Computed values

formula, system, method, remark, result
amorphous InGaZnO4 cooled from the melt at 270 K/ps, "O atom (of a hydroxyl; neighbours Zn at 2.04 Å (which has 5 O), In at 2.22 Å (6 O); H at 0.972 Å; 0.97 Å from the defect) at interstitial H (charge +1; as a hydroxyl; nearest metals Zn at 2.5 Å, Ga at 2.6 Å, In at 2.6 Å, Zn at 2.9 Å and In at 3.1 Å), 1 eV broadening, energy scale calibrated to ZnO's measured peak", LAK with a full core hole on r2SCAN geometries, not checked against measurements; a learned potential made the glass, O K-edge absorption cross section at the 1st of 2 peaks 1.47 Mb; X-ray absorption cross-section σ at the 2nd of 2 O K-edge peaks 0.89 Mb
amorphous In-Ga-Zn oxide (In:Ga:Zn = 5:1:6), "O atom (neighbours Zn at 2.01 Å (which has 5 O), In at 2.13 Å (5 O), In at 2.15 Å (6 O), In at 2.55 Å (5 O)), defect-free, quenched sample 6, 1 eV broadening, energy scale calibrated to ZnO's measured peak", r2SCAN with half a core hole, not checked against measurements; a learned potential made the glass, O K-edge absorption cross section at the 1st of 3 peaks 1.25 Mb; X-ray absorption cross-section σ at the 2nd of 3 O K-edge peaks 1.02 Mb; O K-edge NEXAFS cross section at the 3rd of 3 maxima 0.87 Mb
amorphous indium gallium zinc oxide with an atomic ratio of In:Ga:Zn = 2:1:1, "O atom (neighbours Ga at 1.90 Å (which has 4 O), In at 2.12 Å (5 O), In at 2.29 Å (6 O), In at 2.32 Å (5 O)), defect-free, quenched sample 5, 1 eV broadening, energy scale calibrated to ZnO's measured peak", LAK with a full core hole on r2SCAN geometries, not checked against measurements; a learned potential made the glass, O K-edge absorption cross section at the 1st of 3 peaks 1.08 Mb; X-ray absorption cross-section σ at the 2nd of 3 O K-edge peaks 1.08 Mb; O K-edge NEXAFS cross section at the 3rd of 3 maxima 0.72 Mb
amorphous In-Ga-Zn oxide (In:Ga:Zn = 1:4:1), "O atom (neighbours Ga at 1.84 Å (which has 4 O), Ga at 1.86 Å (4 O), Ga at 2.05 Å (5 O), In at 2.50 Å (7 O)), defect-free, quenched sample 5, 1 eV broadening, energy scale calibrated to ZnO's measured peak", LAK with a full core hole on r2SCAN geometries, not checked against measurements; a learned potential made the glass, O K-edge absorption cross section at the 1st of 2 peaks 1.72 Mb; X-ray absorption cross-section σ at the 2nd of 2 O K-edge peaks 0.62 Mb
amorphous oxide of Ga and Zn in the atomic ratio 2:1, "O atom (neighbours Ga at 1.83 Å (which has 4 O), Ga at 1.93 Å (4 O), Ga at 2.11 Å (5 O); 1.51 Å from the defect) at an O vacancy (charge +2; the missing O was bonded to 3 Ga; nearest metals Ga at 1.9 Å, Ga at 1.9 Å, Ga at 2.1 Å, Ga at 3.2 Å and Zn at 3.5 Å), 1 eV broadening, energy scale calibrated to ZnO's measured peak", r2SCAN with half a core hole, not checked against measurements; a learned potential made the glass; includes a lasting rearrangement of the glass, O K-edge absorption cross section at the 1st of 2 peaks 1.62 Mb; X-ray absorption cross-section σ at the 2nd of 2 O K-edge peaks 0.86 Mb
amorphous oxide of In and Ga in the atomic ratio 1:2, "O atom (neighbours Ga at 1.85 Å (which has 4 O), Ga at 1.86 Å (4 O), Ga at 1.96 Å (5 O); 3.0 Å from the defect) at an O vacancy (charge +2; the missing O was bonded to 3 Ga; nearest metals Ga at 2.2 Å, Ga at 2.6 Å, Ga at 2.6 Å, Ga at 3.1 Å and Ga at 3.2 Å), 1 eV broadening, energy scale calibrated to ZnO's measured peak", r2SCAN with a full core hole, not checked against measurements; a learned potential made the glass; includes a lasting rearrangement of the glass, O K-edge absorption cross section at the 1st of 2 peaks 1.21 Mb; X-ray absorption cross-section σ at the 2nd of 2 O K-edge peaks 0.54 Mb
amorphous In-Ga oxide (In:Ga = 1:5), "O atom (neighbours Ga at 1.82 Å (which has 4 O), In at 2.12 Å (6 O), In at 2.20 Å (6 O)), defect-free, quenched sample 7, 1 eV broadening, energy scale calibrated to ZnO's measured peak", LAK with a full core hole on r2SCAN geometries, not checked against measurements; a learned potential made the glass, O K-edge absorption cross section at the 1st of 4 peaks 1.05 Mb; X-ray absorption cross-section σ at the 2nd of 4 O K-edge peaks 0.95 Mb; O K-edge NEXAFS cross section at the 3rd of 4 maxima 0.66 Mb; oxygen K-edge X-ray absorption cross section at peak 4 of 4 0.42 Mb
amorphous Ga-Zn oxide (Ga:Zn = 1:1), "O atom (neighbours Ga at 1.94 Å (which has 4 O), Zn at 2.01 Å (4 O), Zn at 2.04 Å (4 O), Ga at 2.14 Å (4 O); 2.61 Å from the defect) at an O vacancy (charge 0; the missing O was bonded to 3 Ga; nearest metals Ga at 1.6 Å, Ga at 1.7 Å, Ga at 2.4 Å, Zn at 3.0 Å and Zn at 3.4 Å), 1 eV broadening, energy scale calibrated to ZnO's measured peak", LAK with a full core hole on r2SCAN geometries, not checked against measurements; a learned potential made the glass, O K-edge absorption cross section at the 1st of 3 peaks 1.49 Mb; X-ray absorption cross-section σ at the 2nd of 3 O K-edge peaks 0.52 Mb; O K-edge NEXAFS cross section at the 3rd of 3 maxima 0.62 Mb
amorphous oxide of In and Zn in the atomic ratio 2:1, "O atom (neighbours In at 2.12 Å (which has 5 O), In at 2.15 Å (6 O), In at 2.39 Å (6 O), In at 2.40 Å (6 O)), defect-free, quenched sample 2, 1 eV broadening, energy scale calibrated to ZnO's measured peak", r2SCAN with half a core hole, not checked against measurements; a learned potential made the glass, O K-edge absorption cross section at the 1st of 2 peaks 1.66 Mb; X-ray absorption cross-section σ at the 2nd of 2 O K-edge peaks 0.78 Mb
amorphous oxide of In and Ga in the atomic ratio 1:1, "O atom (neighbours In at 2.07 Å (which has 5 O), In at 2.09 Å (6 O), In at 2.09 Å (6 O)), defect-free, quenched sample 8, 1 eV broadening, energy scale calibrated to ZnO's measured peak", r2SCAN with half a core hole, not checked against measurements; a learned potential made the glass, O K-edge absorption cross section at the 1st of 2 peaks 1.16 Mb; X-ray absorption cross-section σ at the 2nd of 2 O K-edge peaks 0.86 Mb
amorphous oxide of In and Ga in the atomic ratio 2:1, "O atom (neighbours Ga at 1.88 Å (which has 4 O), In at 2.09 Å (5 O), In at 2.13 Å (5 O); 2.59 Å from the defect) at an O vacancy (charge +2; the missing O was bonded to 4 In; nearest metals In at 2.1 Å, In at 2.2 Å, In at 2.4 Å, In at 2.7 Å and In at 3.2 Å), 1 eV broadening, energy scale calibrated to ZnO's measured peak", r2SCAN with a full core hole, not checked against measurements; a learned potential made the glass, O K-edge absorption cross section at the 1st of 5 peaks 0.96 Mb; X-ray absorption cross-section σ at the 2nd of 5 O K-edge peaks 0.66 Mb; O K-edge NEXAFS cross section at the 3rd of 5 maxima 0.72 Mb; oxygen K-edge X-ray absorption cross section at peak 4 of 5 0.62 Mb; oxygen K-edge X-ray absorption cross section at peak 5 of 5 0.36 Mb
amorphous indium gallium zinc oxide with an atomic ratio of In:Ga:Zn = 1:3:6, "O atom (of a hydroxyl; neighbours Ga at 1.93 Å (which has 4 O), Zn at 2.09 Å (4 O); H at 0.971 Å; 0.97 Å from the defect) at interstitial H (charge +1; as a hydroxyl; nearest metals Ga at 2.5 Å, Zn at 2.6 Å, In at 3.0 Å, Zn at 3.0 Å and Zn at 3.1 Å), 1 eV broadening, energy scale calibrated to ZnO's measured peak", r2SCAN with half a core hole, not checked against measurements; a learned potential made the glass, σ_abs at the only O K-edge peak 1.40 Mb
amorphous oxide of In and Zn in the atomic ratio 1:5, "O atom (neighbours Zn at 1.89 Å (which has 4 O), Zn at 1.95 Å (4 O), Zn at 1.98 Å (4 O), Zn at 2.05 Å (4 O); 3.9 Å from the defect) at an O vacancy (charge +2; the missing O was bonded to 2 In and 2 Zn; nearest metals In at 2.2 Å, Zn at 2.2 Å, In at 2.4 Å, Zn at 2.5 Å and Zn at 3.2 Å), 1 eV broadening, energy scale calibrated to ZnO's measured peak", r2SCAN with half a core hole, not checked against measurements; a learned potential made the glass; the structure isn't a minimum in HSE06, O K-edge absorption cross section at the 1st of 2 peaks 1.19 Mb; X-ray absorption cross-section σ at the 2nd of 2 O K-edge peaks 0.50 Mb
amorphous indium gallium zinc oxide with an atomic ratio of In:Ga:Zn = 2:3:1, "O atom (neighbours Ga at 1.86 Å (which has 4 O), Zn at 2.15 Å (5 O), In at 2.19 Å (5 O), In at 2.23 Å (6 O); 3.33 Å from the defect) at an O vacancy (charge 0; the missing O was bonded to 2 In and 2 Ga; nearest metals Ga at 1.7 Å, In at 1.9 Å, Ga at 2.6 Å, In at 2.7 Å and Ga at 3.6 Å), 1 eV broadening, energy scale calibrated to ZnO's measured peak", r2SCAN with a full core hole, not checked against measurements; a learned potential made the glass, O K-edge absorption cross section at the 1st of 4 peaks 0.96 Mb; X-ray absorption cross-section σ at the 2nd of 4 O K-edge peaks 0.94 Mb; O K-edge NEXAFS cross section at the 3rd of 4 maxima 0.62 Mb; oxygen K-edge X-ray absorption cross section at peak 4 of 4 0.41 Mb
amorphous indium gallium zinc oxide with an atomic ratio of In:Ga:Zn = 1:1:2, "O atom (neighbours Ga at 1.87 Å (which has 4 O), In at 2.09 Å (5 O), In at 2.21 Å (7 O), Zn at 2.44 Å (5 O)), defect-free, quenched sample 5, 1 eV broadening, energy scale calibrated to ZnO's measured peak", r2SCAN with half a core hole, not checked against measurements; a learned potential made the glass, O K-edge absorption cross section at the 1st of 2 peaks 0.61 Mb; X-ray absorption cross-section σ at the 2nd of 2 O K-edge peaks 1.30 Mb
amorphous indium gallium zinc oxide with an atomic ratio of In:Ga:Zn = 1:2:1, "mean spectrum of 8 random O atoms, defect-free, quenched sample 6, 1 eV broadening, energy scale calibrated to ZnO's measured peak", r2SCAN with a full core hole, not checked against measurements; a learned potential made the glass, σ_abs at the only O K-edge peak 1.00 Mb
amorphous In-Ga-Zn oxide (In:Ga:Zn = 5:1:3), "O atom (neighbours Zn at 1.91 Å (which has 4 O), In at 2.00 Å (4 O), In at 2.02 Å (5 O)), defect-free, quenched sample 5, 1 eV broadening, energy scale calibrated to ZnO's measured peak", LAK with a full core hole on r2SCAN geometries, not checked against measurements; a learned potential made the glass, O K-edge absorption cross section at the 1st of 4 peaks 0.65 Mb; X-ray absorption cross-section σ at the 2nd of 4 O K-edge peaks 0.86 Mb; O K-edge NEXAFS cross section at the 3rd of 4 maxima 0.99 Mb; oxygen K-edge X-ray absorption cross section at peak 4 of 4 0.40 Mb
amorphous oxide of Ga and Zn in the atomic ratio 1:5, "O atom (neighbours Zn at 1.96 Å (which has 4 O), Zn at 1.99 Å (3 O), Zn at 2.06 Å (4 O), Zn at 2.10 Å (5 O); 2.49 Å from the defect) at an O vacancy (charge 0; the missing O was bonded to 1 Ga and 2 Zn; nearest metals Zn at 1.6 Å, Zn at 1.6 Å, Ga at 1.6 Å, Zn at 3.2 Å and Zn at 3.4 Å), 1 eV broadening, energy scale calibrated to ZnO's measured peak", r2SCAN with half a core hole, not checked against measurements; a learned potential made the glass, O K-edge absorption cross section at the 1st of 3 peaks 1.21 Mb; X-ray absorption cross-section σ at the 2nd of 3 O K-edge peaks 0.69 Mb; O K-edge NEXAFS cross section at the 3rd of 3 maxima 0.76 Mb
amorphous In-Ga-Zn oxide (In:Ga:Zn = 3:2:1), "mean spectrum of 8 random O atoms, defect-free, quenched sample 6, 1 eV broadening, energy scale calibrated to ZnO's measured peak", LAK with a full core hole on r2SCAN geometries, not checked against measurements; a learned potential made the glass, O K-edge absorption cross section at the 1st of 2 peaks 0.84 Mb; X-ray absorption cross-section σ at the 2nd of 2 O K-edge peaks 0.61 Mb
amorphous In-Ga-Zn oxide (In:Ga:Zn = 2:1:3), "O atom (neighbours Zn at 2.04 Å (which has 5 O), In at 2.07 Å (4 O), In at 2.12 Å (5 O), Zn at 2.14 Å (5 O); 2.73 Å from the defect) at an O vacancy (charge 0; the missing O was bonded to 2 In and 1 Zn; nearest metals In at 1.7 Å, In at 2.2 Å, Zn at 2.4 Å, In at 3.0 Å and In at 3.1 Å), 1 eV broadening, energy scale calibrated to ZnO's measured peak", r2SCAN with a full core hole, not checked against measurements; a learned potential made the glass, O K-edge absorption cross section at the 1st of 3 peaks 0.82 Mb; X-ray absorption cross-section σ at the 2nd of 3 O K-edge peaks 0.74 Mb; O K-edge NEXAFS cross section at the 3rd of 3 maxima 0.51 Mb
amorphous In-Zn oxide (In:Zn = 5:1), "O atom (neighbours Zn at 2.08 Å (which has 4 O), In at 2.09 Å (5 O), In at 2.17 Å (5 O), In at 2.37 Å (6 O)), defect-free, quenched sample 1, 1 eV broadening, energy scale calibrated to ZnO's measured peak", LAK with a full core hole on r2SCAN geometries, not checked against measurements; a learned potential made the glass, O K-edge absorption cross section at the 1st of 3 peaks 1.21 Mb; X-ray absorption cross-section σ at the 2nd of 3 O K-edge peaks 0.83 Mb; O K-edge NEXAFS cross section at the 3rd of 3 maxima 0.36 Mb
amorphous Ga-Zn oxide (Ga:Zn = 1:2), "O atom (neighbours Ga at 1.84 Å (which has 4 O), Ga at 1.84 Å (4 O), Ga at 1.96 Å (5 O)), defect-free, quenched sample 4, 1 eV broadening, energy scale calibrated to ZnO's measured peak", r2SCAN with a full core hole, not checked against measurements; a learned potential made the glass, O K-edge absorption cross section at the 1st of 3 peaks 1.21 Mb; X-ray absorption cross-section σ at the 2nd of 3 O K-edge peaks 0.72 Mb; O K-edge NEXAFS cross section at the 3rd of 3 maxima 0.65 Mb
amorphous In-Ga-Zn oxide (In:Ga:Zn = 3:1:2), "O atom (neighbours Ga at 1.89 Å (which has 4 O), Zn at 1.95 Å (4 O), Ga at 1.95 Å (5 O); 2.87 Å from the defect) at an O vacancy (charge +2; the missing O was bonded to 1 In, 1 Ga and 2 Zn; nearest metals Zn at 2.6 Å, Zn at 2.9 Å, Ga at 3.1 Å, In at 3.1 Å and In at 3.4 Å), 1 eV broadening, energy scale calibrated to ZnO's measured peak", r2SCAN with a full core hole, not checked against measurements; a learned potential made the glass; includes a lasting rearrangement of the glass, O K-edge absorption cross section at the 1st of 3 peaks 1.27 Mb; X-ray absorption cross-section σ at the 2nd of 3 O K-edge peaks 0.80 Mb; O K-edge NEXAFS cross section at the 3rd of 3 maxima 0.44 Mb
amorphous In-Zn oxide (In:Zn = 1:3), "O atom (neighbours In at 2.03 Å (which has 6 O), In at 2.07 Å (5 O), In at 2.10 Å (6 O)), defect-free, quenched sample 7, 1 eV broadening, energy scale calibrated to ZnO's measured peak", r2SCAN with a full core hole, not checked against measurements; a learned potential made the glass, O K-edge absorption cross section at the 1st of 4 peaks 0.77 Mb; X-ray absorption cross-section σ at the 2nd of 4 O K-edge peaks 1.00 Mb; O K-edge NEXAFS cross section at the 3rd of 4 maxima 0.35 Mb; oxygen K-edge X-ray absorption cross section at peak 4 of 4 0.37 Mb
amorphous indium gallium zinc oxide with an atomic ratio of In:Ga:Zn = 1:3:2, "O atom (neighbours Ga at 1.82 Å (which has 4 O), Zn at 1.94 Å (4 O), In at 2.08 Å (5 O)), defect-free, quenched sample 5, 1 eV broadening, energy scale calibrated to ZnO's measured peak", LAK with a full core hole on r2SCAN geometries, not checked against measurements; a learned potential made the glass, σ_abs at the only O K-edge peak 1.20 Mb
amorphous indium gallium zinc oxide with an atomic ratio of In:Ga:Zn = 1:1:4, "O atom (neighbours Zn at 1.92 Å (which has 4 O), Zn at 1.97 Å (4 O), Zn at 2.03 Å (3 O), Zn at 2.04 Å (4 O); 3.44 Å from the defect) at an O vacancy (charge 0; the missing O was bonded to 4 Zn; nearest metals Zn at 1.6 Å, Zn at 1.9 Å, Zn at 1.9 Å, Zn at 3.0 Å and In at 3.6 Å), 1 eV broadening, energy scale calibrated to ZnO's measured peak", r2SCAN with half a core hole, not checked against measurements; a learned potential made the glass, σ_abs at the only O K-edge peak 1.28 Mb
amorphous indium gallium zinc oxide with an atomic ratio of In:Ga:Zn = 2:1:2, "O atom (neighbours Zn at 1.94 Å (which has 4 O), Zn at 1.95 Å (5 O), Zn at 1.96 Å (4 O), Zn at 2.02 Å (4 O)), defect-free, quenched sample 5, 1 eV broadening, energy scale calibrated to ZnO's measured peak", LAK with a full core hole on r2SCAN geometries, not checked against measurements; a learned potential made the glass, O K-edge absorption cross section at the 1st of 2 peaks 1.22 Mb; X-ray absorption cross-section σ at the 2nd of 2 O K-edge peaks 0.42 Mb
amorphous oxide of In and Zn in the atomic ratio 1:2, "O atom (neighbours Zn at 1.93 Å (which has 4 O), Zn at 1.98 Å (4 O), Zn at 2.05 Å (4 O), In at 2.23 Å (6 O)), defect-free, quenched sample 4, 1 eV broadening, energy scale calibrated to ZnO's measured peak", LAK with a full core hole on r2SCAN geometries, not checked against measurements; a learned potential made the glass, O K-edge absorption cross section at the 1st of 2 peaks 1.07 Mb; X-ray absorption cross-section σ at the 2nd of 2 O K-edge peaks 0.49 Mb